First-principles data

Q: What does HSE06 give for Hg4O2BrF (C2, no. 5)?
A: The calculated least direct gap is 1.96 eV.